First-principles data

monoclinic Pt₆Rh₂Ru (C2/m) | r2SCAN | density of states at the Fermi energy: 1.45 per eV per atom